Computed values

Formula & Space group & System & Theory & Remark & Result \\
\hline
gaseous CrO2(OiPr)2 & - & name: diisopropoxodioxochromium & G0W0@ωB97X-D3(BJ)//ωB97X-D3(BJ) & not checked against measurements & vertical ionization energy from occupied level 13 (counted from the HOMO, degenerate levels as one) 15.3 eV; vertical ionization energy from occupied level 14 (counted from the HOMO, degenerate levels as one) 15.3 eV; vertical ionization energy from occupied level 15 (counted from the HOMO, degenerate levels as one) 15.8 eV; vertical ionization energy from occupied level 16 (counted from the HOMO, degenerate levels as one) 16.9 eV; vertical ionization energy from occupied level 17 (counted from the HOMO, degenerate levels as one) 19.7 eV; vertical ionization energy from occupied level 18 (counted from the HOMO, degenerate levels as one) 22.8 eV \\
4H-CSi & P6₃mc & O–S complex (O(C)–S(C)), 4H polytype, charge 0, C1 symmetry, local vibrational mode: the only one, an asymmetric Si-O-Si stretch & r2SCAN meta-GGA & the structure may be metastable in r2SCAN & harmonic vibrational frequency 1025 cm-1; ω_harm (¹⁶O→¹⁸O at defect O) 988 cm-1 \\
an extra Mo atom in amorphous Y2Si2O7 & - & charge +2, mean over cells & r2SCAN meta-GGA & a learned potential made the glass & Bader charge of Mo at the start of migration 1.42 e; N↑ − N↓ in the initial state of migration 4 μB; minimum Mo–neighbour separation at the beginning of the migration path 2.05 Å; strain energy of the amorphous host at the initial state of the hop 3.42 eV \\
2H-MoTe₂ & - & Ca on the Mo site (Ca(Mo)), in the growth that favours it most, with chemical potentials relative to the elements of -3.83 eV for Ca and -0.92 eV for Mo & r2SCAN+rVV10 with HSE06 band edges & a lower state may be missing; not checked against measurements & formation energy in the -3 charge state with the Fermi level at the valence band maximum 6.14 eV; formation energy in the -4 charge state with the Fermi level at the valence band maximum 7.56 eV \\